SrCuRuGe2 [I-4m2]
functional: HISS
mean atomic volume: 18.6 Å³/atom

Pt2CdZnMg2O8 [Imm2]
functional: AM05
directionally averaged hole effective mass (harmonic mean): 1.797 m_e

LuScSi [I4/mmm]
functional: MACE-MPA-0 (machine-learned potential)
Hill-averaged shear modulus GH: 48.62 GPa
Hill Young's modulus EH: 119.8 GPa
elastic constant C11: 121.0 GPa
elastic constant C12: 59.18 GPa
elastic constant C13: 35.97 GPa
elastic constant C33: 166.6 GPa

IrRuPt2O8 [Immm]
functional: HSEsol
remark: doubtful: the cells may be in different spin or electronic states, so their differences needn't come from the stated change
frequency of the highest optical mode at Γ in the computed cell: 832.6 cm^-1

LuScTa2O8 (lutetium scandium tantalum oxide) [C2], at the lattice parameters of YLuTa2O8
functional: HSE06+BSE
remark: doubtful
binding energy of the lowest zero-momentum exciton: 0.636 eV
lowest bright exciton energy: 4.947 eV
BSE refractive index at 589 nm: 2.237

SrCaTe2 (strontium calcium telluride) [R-3m]
functional: revTPSS
remark: doubtful: it includes the strain energy of another functional's geometry
ΔEf: -1.80 eV atom⁻¹

LuSrBaAsO6 [F-43m]
functional: HSE06
calculated band gap: 5.31 eV

AlAgSiSe4 [I-4]
functional: r²SCAN
crystallographic density Dx: 4.453 g/cm³
average nearest-neighbour interatomic distance: 2.356 angstrom
lattice parameter a: 5.976 angstrom
unit-cell parameter c: 9.997 angstrom
mean distance between the selenium site and the 2 closest atoms: 2.345 angstrom

Ag2ScGe (silver scandium germanide) [P4/mmm]
functional: HSE06
remark: doubtful
Fermi velocity averaged over the Fermi surface: 6.000 10⁵ m/s

Ir-Sn-Pb compound Ir4Sn3Pb5 [P-43m]
functional: r²SCAN
ΔEf: -0.03 eV atom⁻¹

HfSn3O8 (hafnium tin oxide) [P2/m]
functional: PET-OMat-S (machine-learned potential)
mean atomic volume: 12.7 Å³/atom

GeSe2 [C222_1]
functional: r²SCAN
remark: without LO-TO splitting
highest phonon wavenumber at q = 0 (without LO–TO splitting): 295 cm^-1

Sc-Ni-Al compound Sc2NiAl [P4/mmm]
functional: PBEsol
remark: without LO-TO splitting
highest phonon wavenumber at q = 0 (without LO–TO splitting): 284 cm^-1

AlGaB2N4 [R3m]
functional: optB86b-vdW
ΔEf: -0.88 eV atom⁻¹

Nb-Pd compound Nb5Pd [Cmmm], under biaxial strain of +2% in the (010) plane
functional: HSE06
calculated band gap: 0.00 eV

Pb2K4S2TeSe [Pm]
functional: PBEsol
⟨ε∞⟩: 5.329
polarization-averaged long-wavelength refractive index: 2.308

Ta2TiCo9 [P-3m1], +3% biaxial strain in the (0001) plane, other dimensions held
functional: r²SCAN
average nearest-neighbour interatomic distance: 2.548 angstrom
minimum first-shell distance around Co: 2.542 angstrom
longest Co bond length in the first coordination shell: 2.625 angstrom

SrCO3 [R3m], +2% [1-100] uniaxial strain
functional: MACE-MPA-0 (machine-learned potential)
strain energy: 1.686 meV/atom
uniaxial stress (tension positive): 1.976 GPa

Sn2PbSi (tin lead silicide) [I-42d], +1% [110] uniaxial strain
functional: PBEsol
remark: without LO-TO splitting
highest phonon wavenumber at q = 0 (without LO–TO splitting): 316 cm^-1

SiAsN [P2_13]
functional: TASK
electron band mass: 0.29 m_e

YSc3S8 (yttrium scandium sulfide) [P1]
functional: PBEsol
⟨ε∞⟩: 8.891
polarization-averaged long-wavelength refractive index: 2.982

Ac2SeSBr2 [P-4m2], under biaxial strain of +1.5% in the (001) plane
functional: PET-OMat-S (machine-learned potential)
strain energy: 4.428 meV/atom
direction-averaged in-plane stress σip (positive for tension): 1.391 GPa

PbGe3Te8 [P422]
functional: HSE06
mean atomic volume: 29.2 Å³/atom

alpha-SnSe [Pnma], +0.8% uniaxial strain along [100]
functional: r²SCAN+rVV10
calculated band gap: 0.87 eV
observed: unstrained SnSe (Pnma): band gap = 0.9 eV (approximate)